Computed values

| crystal | method | E_f [eV per atom] |
|---|---|---|
| joegoldsteinite (MnCr₂S₄) | HSE06 | -1.14 |